the gas-phase ion-pair formation e⁻ + GaMe2(GeH3) → GaMe(GeH3)⁺ + CH3⁻ + e⁻ was studied in ωB97M-V//ωB97X-D3(BJ) (remark: not checked against measurements), where its 0 K thermochemical threshold energy equals 9.09 eV.